Calculated properties

[GGA-PBEsol] GaScAg₂S₄ (space group I4̄2m): volume = 22.0 Å³/atom